Simulation summary

With a collision-limit estimate on CCSD(T)//PBE0-D3(BJ), we obtain for the gas-phase reaction [Mg(OMe)2]2 → 2 Mg(OMe)2 (remark: not checked against measurements) a log10 k∞ (s⁻¹), upper bound, 200 °C of -13.9, a log10 k∞ (s⁻¹), upper bound, 300 °C of -8.5 and a log10 k∞ (s⁻¹), upper bound, 400 °C of -4.7.